First-principles data

Compound & Symmetry & Case & Functional & Remark & Electron effective mass [m_0] \\
\hline
Mg1 O3 Zn2 & I$\bar{4}$m2 & - & PBE+D4 & - & 0.21 \\
Al1 B1 P2 & R3m & - & PBEsol & - & 0.33 \\
rock-salt SrS & Fm-3m & - & LDA (VWN) & - & 0.40 \\
zinc-blende BAs & - & at 2.5 GPa & GFN1-xTB (tight binding) & - & 0.35 \\
N2 Si1 Zn1 & R3m & +1.5% biaxial strain in the (0001) plane & vdW-DF & - & 0.19 \\
Be1 S2 Zn1 & P$\bar{4}$m2 & -2.4% uniaxial strain along [100] & LDA & - & 0.39 \\
Li1 N1 O3 & R$\bar{3}$c & - & PBEsol & - & 3.69 \\
NaCl-type LiI & - & +1.5% biaxial strain in the (001) plane & mBJ & - & 0.59 \\
B3 N4 Sc1 & P$\bar{4}$3m & - & PBEsol & - & 0.50 \\
scheelite-type SrWO$_4$ & - & - & r2SCAN+rVV10 & - & 3.13 \\
C2 K2 Pd1 & P$\bar{3}$m1 & - & PBEsol & - & 0.36 \\
Li1 S2 Y1 & R$\bar{3}$m & - & PBEsol & - & 0.43 \\
Ba1 O6 Sb2 & P$\bar{3}$1m & - & PBE+D3(BJ) & - & 0.44 \\
antifluorite Li$_2$Se & - & +0.8% uniaxial strain along [001] & PBEsol & doubtful & 0.37 \\
InAlO3 & R3m & +2.4% biaxial strain in the (0001) plane, other dimensions held & PBE & - & 0.23 \\
Na3As-type Na$_3$Sb & - & -2% biaxial strain in the (0001) plane & rSCAN & - & 0.11 \\